Computed values

r2SCAN gives SmTaN2 [Pnma] a density of 11.38 g/cm³, an energy above competing phases of -8 meV/atom and a states at Fermi level of 0.20 per eV per atom.

r2SCAN gives tetragonal CaMg$_{4}$Cu$_{2}$ [P4$_{2}$/mnm, tetragonal] a density of 3.00 g/cm³, an energy above competing phases of 58 meV/atom, a cohesive energy of 2.45 eV/atom and a states at Fermi level of 0.39 per eV per atom.

r²SCAN+rVV10 gives hexagonal La$_{2}$I$_{3}$Cl$_{3}$ [P$\bar{6}$, hexagonal] a density of 5.00 g/cm³, an energy above competing phases of 22 meV/atom and a cohesive energy of 4.40 eV/atom.

Experiment gives Ga (Cmce) a density of 5.907 g/cm³ (at STP) and a cohesive energy of 2.82 eV per atom (heat of atomization). r2SCAN gives orthorhombic Ga [Cmce, orthorhombic] a density of 6.03 g/cm³, a cohesive energy of 2.84 eV/atom and a states at Fermi level of 0.162 per eV per atom.

r2SCAN gives Cd2TeO5 [P21/c] a density of 6.99 g/cm³, an energy above competing phases of 13 meV/atom and a cohesive energy of 3.58 eV/atom.

r2SCAN gives ScTi2N2 [C2/m] a density of 4.64 g/cm³, an energy above competing phases of 119 meV/atom, a cohesive energy of 6.21 eV/atom and a states at Fermi level of 0.37 per eV per atom.

r2SCAN gives Dy4Se7 [Pban] a density of 7.60 g/cm³, an energy above competing phases of 61 meV/atom and a states at Fermi level of 0.22 per eV per atom.

r2SCAN gives cubic Cu$_{3}$AlS$_{4}$ [P$\bar{4}$3m, cubic] a density of 4.01 g/cm³, an energy above competing phases of 9 meV/atom, a cohesive energy of 4.02 eV/atom and a states at Fermi level of 0.72 per eV per atom.